First-principles data

| Compound | Case | Method | Remark | Result |
|---|---|---|---|---|
| acid hydrolysis reaction of SiF₃-OZr(OH)₃ with H₃O⁺ (aqueous Si–O cleavage, Zr silicate cluster model) | 3 extra explicit H2O, [etchant] = 1 M, associative pathway | r²SCAN-D4/SMD//B3LYP-D4 | this method missed its lab check; the change with temperature is unreliable; the metal has fewer neighbors than in many solids, so may react far more easily than its film; the metal may hold too few waters; forms with a further bridge, which can be much lower, were left out | base-10 logarithm of the per-bond Eyring rate in s⁻¹ at 80 °C and an etchant concentration of 1 mol L⁻¹ 5.1; base-10 logarithm of the per-bond Eyring rate in s⁻¹ at 160 °C and an etchant concentration of 1 mol L⁻¹ 6.1 |
| the aqueous cleavage of the Si-N bond of SiF3-NHSiH3 (a cluster model of silicon nitride) by water | 1 further explicit water, in pure water, associative path | PBE0-D3(BJ)/SMD//B3LYP-D4 | this method missed its lab check; the change with temperature is unreliable; ωB97M-V's Si-N barriers are far below those from measured etch rates | lg(k/s⁻¹) per bond from Eyring theory in pure H2O at 80 °C 3.2; lg(k/s⁻¹) per bond from Eyring theory in pure H2O at 160 °C 3.4 |
| Si-Cl bond cleavage in Si(SiH₃)₃-Cl (cluster model of halogen-etched Si) by aqueous HF₂⁻ | 1 explicit waters beyond the reactants, c(etchant) = 1 mol/L, associative | PBE0-D3(BJ)/SMD//B3LYP-D4 | this method missed its lab check; the change with temperature is unreliable; with so few waters the barrier may be far off | base-10 logarithm of the per-bond Eyring rate in s⁻¹ at 80 °C and an etchant concentration of 1 mol L⁻¹ 7.5 |
| the aqueous cleavage of the Si-O bond of Si(C6H5)(OH)2-OSiH3 (a cluster model of a low-k film or a silane's monolayer) by H3PO4 | 3 further explicit waters, etchant at 1 mol/L, associative path | r²SCAN-D4/SMD//B3LYP-D4 | this method missed its lab check; the change with temperature is unreliable | base-10 logarithm of the per-bond Eyring rate in s⁻¹ at 80 °C and an etchant concentration of 1 mol L⁻¹ 1.4; base-10 logarithm of the per-bond Eyring rate in s⁻¹ at 160 °C and an etchant concentration of 1 mol L⁻¹ 1.7 |
| the aqueous cleavage of the Si-Si bond of SiH(SiH3)(OH)-SiH3 (a cluster model of silicon) by NH2O⁻ | 3 further explicit waters, etchant at 1 mol/L, associative path | PBE0-D3(BJ)/SMD//B3LYP-D4 | this method missed its lab check; the change with temperature is unreliable | base-10 logarithm of the per-bond Eyring rate in s⁻¹ at 80 °C and an etchant concentration of 1 mol L⁻¹ 6.6 |
| Si-O bond-breaking step in wet etching of low-k SiCOH (modeled by the Si(CH₃)(OH)₂-OSiH₃ cluster) by aqueous OH⁻ | 6 extra explicit H2O, [etchant] = 1 M, associative pathway | ωB97M-V/C-PCM//B3LYP-D4 | this method missed its lab check; the change with temperature is unreliable | base-10 logarithm of the per-bond Eyring rate in s⁻¹ at 80 °C and an etchant concentration of 1 mol L⁻¹ 4.2 |
| HF₂⁻ attack cleaving the Si–O bond of Si(CH₃)₂–O in the cyclic cluster Si(CH₃)₂O(SiH₂O) modelling a low-k organosilicate, in aqueous solution | 3 extra explicit H2O, [etchant] = 1 M, associative pathway | r²SCAN-D4/SMD//B3LYP-D4 | this method missed its lab check; the change with temperature is unreliable | base-10 logarithm of the per-bond Eyring rate in s⁻¹ at 80 °C and an etchant concentration of 1 mol L⁻¹ 7.0 |
| the aqueous cleavage of the In-As bond of In(OH)2(H2O)-AsH2 (a cluster model of InAs) by water | 1 further explicit water, in pure water, hydrolysis | r²SCAN-D4/SMD//B3LYP-D4 | this method missed its lab check; the change with temperature is unreliable; the metal has fewer neighbors than in many solids, so may react far more easily than its film; the metal may hold too few waters; ωB97M-V's barriers on metals are below measured ones | lg(k/s⁻¹) per bond from Eyring theory in pure H2O at 80 °C -1.0; lg(k/s⁻¹) per bond from Eyring theory in pure H2O at 160 °C 0.4 |
| silicon nitride wet-etch step in which aqueous HF with HCl breaks the Si-N bond of the model cluster Si(NHSiH₃)₂(NH₂)-NHSiH₃ | reactants plus 3 explicit H2O, preformed etchant complex conc. 1 M, associative mechanism | r²SCAN-D4/SMD//B3LYP-D4 | this method missed its lab check; the change with temperature is unreliable; ωB97M-V's Si-N barriers are far below those from measured etch rates | per-bond log10 TST rate (rate in s⁻¹) for 1 M preassociated etchant at T = 80 °C 8.9 |
| HF cleavage of Si-C in SiF₃-CH₂NH₂(aq), a cluster model of a low-κ film as made or after plasma | 3 extra explicit H2O, [etchant] = 1 M, associative pathway | PBE0-D3(BJ)/SMD//B3LYP-D4 | this method missed its lab check; the change with temperature is unreliable | base-10 logarithm of the per-bond Eyring rate in s⁻¹ at 80 °C and an etchant concentration of 1 mol L⁻¹ -4.5 |
| Si-C bond-breaking step in wet etching of low-k SiCOH (modeled by the Si(OH)₃-CH₃ cluster) by aqueous HF₂⁻ | 1 explicit waters beyond the reactants, c(etchant) = 1 mol/L, associative | ωB97M-V/C-PCM//B3LYP-D4 | this method missed its lab check; the change with temperature is unreliable; B3LYP-D4 and ωB97M-V disagree, so the saddle may be misplaced; with so few waters the barrier may be far off | base-10 logarithm of the per-bond Eyring rate in s⁻¹ at 80 °C and an etchant concentration of 1 mol L⁻¹ -11.5 |
| wet-etch step in which aqueous HF₂⁻ breaks the Si-Ge bond of the SiGe cluster model SiH₂(GeH₃)-GeH₃ | 1 explicit waters beyond the reactants, c(etchant) = 1 mol/L, associative | ωB97M-V/C-PCM//B3LYP-D4 | this method missed its lab check; the change with temperature is unreliable; a lower path may exist; with so few waters the barrier may be far off; ωB97M-V's barriers for Ge and SiGe are far above those from measured etch rates | base-10 logarithm of the per-bond Eyring rate in s⁻¹ at 80 °C and an etchant concentration of 1 mol L⁻¹ -2.6 |
| Si-Si bond of the silicon native-oxide cluster model SiH(OSiH₃)₂-SiH₃ undergoing oxidation by H₂O₂ plus NH₃ in aqueous solution | 3 more explicit waters, c(etchant) = 1 mol/L, etchant preassembled, oxidation in multiple steps | PBE0-D3(BJ)/SMD//B3LYP-D4 | this method missed its lab check; the change with temperature is unreliable; rough, as its top isn't a saddle | per-bond log10 TST rate (rate in s⁻¹) for 1 M preassociated etchant at T = 80 °C 2.8 |
| aqueous Si-Si bond cleavage of Si(OH)₂-Si by F⁻ plus NH₄⁺, ten-atom silicon cage capped with H, edge site, as on the (100) face (cluster model) | reactants plus 3 explicit H2O, preformed etchant complex conc. 1 M, associative mechanism | PBE0-D3(BJ)/SMD//B3LYP-D4 | this method missed its lab check; the change with temperature is unreliable | per-bond log10 TST rate (rate in s⁻¹) for 1 M preassociated etchant at T = 80 °C 5.6 |
| solution-phase oxidation by ClO⁻ of the Ge–Si linkage in GeH(OH)₂–SiH₃ (a cluster mimicking SiGe, with water as solvent) | 3 additional explicit water molecules, 1 M etchant, stepwise oxidation | ωB97M-V/C-PCM//B3LYP-D4 | this method missed its lab check; the change with temperature is unreliable; only the oxidant's O transfer was searched, and its Cl transfer may be much faster; ωB97M-V's barriers for Ge and SiGe are far above those from measured etch rates | base-10 logarithm of the per-bond Eyring rate in s⁻¹ at 80 °C and an etchant concentration of 1 mol L⁻¹ 5.0 |
| the aqueous oxidation of the Si-P bond of Si(OH)3-PH2 (a cluster model of phosphorus-doped silicon) by HO2⁻ | 3 further explicit waters, etchant at 1 mol/L, multistep oxidation | ωB97M-V/C-PCM//B3LYP-D4 | this method missed its lab check; the change with temperature is unreliable | base-10 logarithm of the per-bond Eyring rate in s⁻¹ at 80 °C and an etchant concentration of 1 mol L⁻¹ 4.5 |
| the aqueous cleavage of the Si-N bond of Si(NH2)(OH)2-NHSiH3 (a cluster model of silicon nitride) by F⁻ with NH4⁺ | 3 further explicit waters, etchant at 1 mol/L, its parts already together, associative path | LC-ωPBE-D3(BJ)/SMD//B3LYP-D4 | this method missed its lab check; the change with temperature is unreliable; probably overstates the barrier, as another protonated group would leave first; ωB97M-V's Si-N barriers are far below those from measured etch rates | per-bond log10 TST rate (rate in s⁻¹) for 1 M preassociated etchant at T = 80 °C 4.4 |
| aqueous cleavage of the Ti-N bond of Ti(OOH)(OH)2-NHTi(OH)3 (a cluster model of titanium nitride in peroxide) by HF2⁻ | 1 M etchant, 3 more waters treated explicitly, bond from the metal to the incoming group forms first | r²SCAN-D4/SMD//B3LYP-D4 | this method missed its lab check; the change with temperature is unreliable; a structure keeps a stray imaginary mode; rough, as its top isn't a saddle; the metal has fewer neighbors than in many solids, so may react far more easily than its film; the metal may hold too few waters; ωB97M-V's barriers on metals are below measured ones; forms with a further bridge, which can be much lower, were left out | base-10 logarithm of the per-bond Eyring rate in s⁻¹ at 80 °C and an etchant concentration of 1 mol L⁻¹ 10.7 |
| H₃PO₄-promoted hydrolytic Ge-H bond rupture in the GeH(SiH₃)₂-H cluster of SiGe in water | adduct-free direct pathway, 1 M etchant, 3 added explicit waters | LC-ωPBE-D3(BJ)/SMD//B3LYP-D4 | this method missed its lab check; the change with temperature is unreliable; ωB97M-V's barriers for Ge and SiGe are far above those from measured etch rates | base-10 logarithm of the per-bond Eyring rate in s⁻¹ at 80 °C and an etchant concentration of 1 mol L⁻¹ -11.1; base-10 logarithm of the per-bond Eyring rate in s⁻¹ at 160 °C and an etchant concentration of 1 mol L⁻¹ -8.4 |
| the aqueous cleavage of the Si-N bond of SiF3-NHBH2 (a cluster model of SiBN) by H3PO4 | 3 further explicit waters, etchant at 1 mol/L, associative path | r²SCAN-D4/SMD//B3LYP-D4 | this method missed its lab check; the change with temperature is unreliable; ωB97M-V's Si-N barriers are far below those from measured etch rates | base-10 logarithm of the per-bond Eyring rate in s⁻¹ at 80 °C and an etchant concentration of 1 mol L⁻¹ 3.7; base-10 logarithm of the per-bond Eyring rate in s⁻¹ at 160 °C and an etchant concentration of 1 mol L⁻¹ 3.5 |
| SiH₂(SiH₃)-SiH₃ + HO₂⁻ reaction in water (Si–Si bond oxidation, silicon cluster model) | 2 additional explicit water molecules, 1 M etchant, stepwise oxidation | DLPNO-CCSD(T)/CBS//B3LYP-D4 plus ωB97M-V/SMD solvation | this method missed its lab check; the change with temperature is unreliable | base-10 logarithm of the per-bond Eyring rate in s⁻¹ at 80 °C and an etchant concentration of 1 mol L⁻¹ 4.2 |
| hydrolysis of Si(OSiH₃)₂F–OSiH₃ (a cluster mimicking SiO₂) at the Si–O bond promoted by H₃PO₄(aq) | 3 extra explicit H2O, [etchant] = 1 M, associative pathway | ωB97M-V/C-PCM//B3LYP-D4 | this method missed its lab check; the change with temperature is unreliable | base-10 logarithm of the per-bond Eyring rate in s⁻¹ at 80 °C and an etchant concentration of 1 mol L⁻¹ 0.5; base-10 logarithm of the per-bond Eyring rate in s⁻¹ at 160 °C and an etchant concentration of 1 mol L⁻¹ 0.6 |
| Si–N bond cleavage by aqueous H₂PO₄⁻ in the silicon nitride cluster model Si(NH₂)₂(OH)-N(SiH₃)₂ | 3 extra explicit H2O, [etchant] = 1 M, associative pathway | ωB97M-V/C-PCM//B3LYP-D4 | this method missed its lab check; the change with temperature is unreliable; ωB97M-V's Si-N barriers are far below those from measured etch rates | base-10 logarithm of the per-bond Eyring rate in s⁻¹ at 80 °C and an etchant concentration of 1 mol L⁻¹ 3.6; base-10 logarithm of the per-bond Eyring rate in s⁻¹ at 160 °C and an etchant concentration of 1 mol L⁻¹ 3.3 |
| the aqueous oxidation of the Ge-Ge bond of GeH3-GeH3 (a cluster model of germanium) by H2O2 with F⁻ | 3 further explicit waters, etchant at 1 mol/L, its parts already together, one-step oxidation | ωB97M-V/C-PCM//B3LYP-D4 | this method missed its lab check; the change with temperature is unreliable; ωB97M-V's barriers for Ge and SiGe are far above those from measured etch rates | per-bond log10 TST rate (rate in s⁻¹) for 1 M preassociated etchant at T = 80 °C -11.9 |